Calculated properties

With GGA-PBE, we obtain for the (11-20) PbSi2Ge3 surface (P3m1) (4.1 Å thick) a surface energy γ of 0.66 J/m².